Simulation summary

1. bare Co(0001) surface, F atom (in F4W; bonded to W; one of 2 alike) of the adsorbed product of the step WF5* → WF4* + F* (earlier: WF6 dissociates at its bond to F), at a coverage of 1.19/nm²: r2SCAN on r2SCAN+rVV10 geometries (remark: the product may have lower forms) Q$_{Bader}$ of F (ground state) -0.61 e, net Bader charge of the core-ionized fluorine atom, core-hole charge included 0.02 e, adsorbate's uptake of Bader electrons in response to core ionisation (overstates the charge transfer) 0.83
2. MoN (space group Pnma), F trapped at a vacancy of N, F next to 6 Mo and 2 N: r²SCAN Bader charge on F -0.82 e, fluorine atomic volume V from Bader partitioning 8.8 Å³
3. bare β-Si3N4(0001), F atom (in F4Mo; bonded to Mo; F-Mo 1.82 Å) of reacted MoF6 (split into F3Mo (on N) and 3 × F (on Si)), coverage 0.67 per nm²: r2SCAN on r2SCAN+rVV10 geometries (remark: the surface is metastable, as it has a lower form; other products may be lower; less sure, as electrons probably drifted into a level that the hole pulls down) net Bader charge of the core-ionized fluorine atom, core-hole charge included 0.07 e, adsorbate's uptake of Bader electrons in response to core ionisation (overstates the charge transfer) 0.57
4. bare Pt(111), F atom (bonded to Pt of the surface; F-surface Pt 2.03 Å) of reacted ClF3 (split into ClF (on Pt) and 2 × F (on Pt)), coverage 0.94 per nm²: r2SCAN on r2SCAN+rVV10 geometries (remark: other products may be lower) Q$_{Bader}$ of F (ground state) -0.55 e, net Bader charge of the core-ionized fluorine atom, core-hole charge included -0.01 e, adsorbate's uptake of Bader electrons in response to core ionisation (overstates the charge transfer) 0.54
5. fluorinated (001) surface of monoclinic HfO$_2$ with a bridging F coverage of 7.6 nm⁻², F atom (bonded to 3 Hf of the surface) of reacted F2 (split into 2 × F (on Hf)), at a coverage of 0.95/nm²: r2SCAN on r2SCAN+rVV10 geometries (remark: one of several forms of this termination; the surface is metastable, as it has a lower form; other products may be lower) Q$_{Bader}$ of F (ground state) -0.78 e, net Bader charge of the core-ionized fluorine atom, core-hole charge included -0.06 e, adsorbate's uptake of Bader electrons in response to core ionisation (overstates the charge transfer) 0.26
6. Re (space group P6$_3$/mmc), interstitial F (F$_{\mathrm{i}}$) diffusion, highest-lying saddle-point configuration for fluorine migration in the [001] direction, 3-fold coordinated by rhenium: r²SCAN Bader charge on F -0.75 e, fluorine atomic volume V from Bader partitioning 6.6 Å³
7. clean (10-10)-oriented AlN surface, F atom (in C5H2F5O2; bonded to C, and to Al of the surface) of reacted hexafluoroacetylacetone (enol) (split into C5H2F5O2 (on Al and N) and F (on Al)), at a coverage of 1.08/nm²: r2SCAN on r2SCAN+rVV10 geometries (remark: other products may be lower) Q$_{Bader}$ of F (ground state) -0.70 e, net Bader charge of the core-ionized fluorine atom, core-hole charge included 0.00 e, adsorbate's uptake of Bader electrons in response to core ionisation (overstates the charge transfer) 0.18
8. 4H-SiC(0001), with one OH on each top Si atom, F atom (in CHF2; bonded to C; one of 2 alike) of reacted CF2 (turned into CHF2 (with H from the slab, on O)), coverage 1.02 per nm²: r2SCAN on r2SCAN+rVV10 geometries (remark: an idealized termination; other products may be lower) Q$_{Bader}$ of F (ground state) -0.67 e, net Bader charge of the core-ionized fluorine atom, core-hole charge included 0.06 e, adsorbate's uptake of Bader electrons in response to core ionisation (overstates the charge transfer) 0.20, spread of initial-state F 1s binding-energy shifts over like sites (maximum minus minimum) 0.06 eV
9. amorphous HfO$_2$ sandwiched between Ti$_3$AlC(001) electrodes, added F atom (bonded to 1 Al at 1.95 Å and 2 Hf at 2.28 to 2.30 Å; 1.8 Å into the amorphous HfO2 from the electrode's outer plane) at F on O's site (1.8 Å into the amorphous HfO2 from the electrode's outer plane) in a stack: r²SCAN (remark: one small model of the interface; the stack's own moments are left out) topological (Bader) charge of F in the ground state -0.93 e, screening charge (electrons gained) on the core-hole atom in bands within roughly 1 eV of E$_F$ 0.00
10. clean (-111) face of ZrO$_2$ in the monoclinic phase, F atom (bonded to S; one of 5 alike) of intact adsorbed SF6, at a coverage of 0.75/nm²: r2SCAN on r2SCAN+rVV10 geometries (remark: less sure, as electrons probably drifted into a level that the hole pulls down) net Bader charge of the core-ionized fluorine atom, core-hole charge included 0.06 e, adsorbate's uptake of Bader electrons in response to core ionisation (overstates the charge transfer) 0.18
11. single F atom inserted into amorphous Ti$_{35}$Al$_{15}$N$_{50}$, in one cell, at the most stable site, with nearby atoms Al 1.77, Ti 2.05, Al 2.61 Å away: r²SCAN (remark: a most stable site has a host atom moved to another place, and a lower one may have been missed; a learned potential made the glass) F Bader charge -0.89 e, approximate partial volume of F 10.0 Å³, change in total magnetic moment of the supercell when F is added 0.15 μ_B, maximum atomic displacement in the host (occurring for N) 3.03 angstrom
12. clean (010)-oriented NiSi surface (Pnma convention, b shorter than a and c), F atom (bonded to Si; one of 2 alike) of intact adsorbed SiF2, at a coverage of 0.89/nm²: r2SCAN on r2SCAN+rVV10 geometries (remark: the thin slab distorts; the surface is metastable, as it has a lower form; at best metastable, as a reacted form is lower) Q$_{Bader}$ of F (ground state) -0.85 e, net Bader charge of the core-ionized fluorine atom, core-hole charge included -0.07 e, adsorbate's uptake of Bader electrons in response to core ionisation (overstates the charge transfer) 0.98
13. bare Cu(111) surface, F atom (in F5Mo; bonded to Mo, and to Cu of the surface; F-Mo 2.04 Å, F-surface Cu 2.09 Å; one of 2 alike) of the adsorbed product of the step MoF6 → MoF5* + F*, at a coverage of 1.14/nm²: r2SCAN on r2SCAN+rVV10 geometries (remark: may be in another magnetic state; the product may have lower forms) Q$_{Bader}$ of F (ground state) -0.68 e, net Bader charge of the core-ionized fluorine atom, core-hole charge included -0.04 e, adsorbate's uptake of Bader electrons in response to core ionisation (overstates the charge transfer) 0.72
14. single F atom inserted into amorphous WSi$_2$, single-cell value, site of lowest energy, neighbors Si (1.68 Å), Si (2.22 Å), Si (2.74 Å): r²SCAN (remark: a learned potential made the glass) F Bader charge -0.94 e, approximate partial volume of F 11.1 Å³, maximum atomic displacement in the host (occurring for Si) 0.92 angstrom
15. clean (110)-oriented GaAs surface, F atom (in F5W; bonded to W; F-W 1.89 Å; one of 4 alike) of the adsorbed product of the step WF6 → WF5* + F*, at a coverage of 0.74/nm²: r2SCAN on r2SCAN+rVV10 geometries (remark: the product may have lower forms) Q$_{Bader}$ of F (ground state) -0.66 e, spread of initial-state F 1s binding-energy shifts over like sites (maximum minus minimum) 0.42 eV
16. cubic Y$_2$O$_3$ (space group Ia-3), F$_{\mathrm{O}}$-Si$_{\mathrm{Y}}$ associate, charge 0, on the Y site with 6 O at 2.25 to 2.33 Å, atom: F with 3 Y at 2.25 to 2.38 Å and 2 O at 2.82 to 2.83 Å, part of the defect: r²SCAN QTAIM atomic charge of F in the ground state -0.84 e
17. bare Si$_{0.5}$Ge$_{0.5}$(100) slab with surface dimers buckled in a p(2 × 2) pattern, F atom (bonded to Si of the surface) of reacted SiF4 (split into F3Si (on Ge) and F (on Si)), at a coverage of 0.82/nm²: r2SCAN on r2SCAN+rVV10 geometries (remark: one random arrangement of the alloy; other products may be lower) Q$_{Bader}$ of F (ground state) -0.86 e, net Bader charge of the core-ionized fluorine atom, core-hole charge included -0.06 e, adsorbate's uptake of Bader electrons in response to core ionisation (overstates the charge transfer) 0.12
18. single F atom inserted into amorphous Ta$_4$N, one supercell, highest-energy transition state of the easiest percolating path, with Ta atoms at 1.99, 2.02 and 2.07 Å: r²SCAN (remark: a learned potential made the glass) F Bader charge -0.84 e, approximate partial volume of F 12.0 Å³, maximum atomic displacement in the host (occurring for Ta) 0.38 angstrom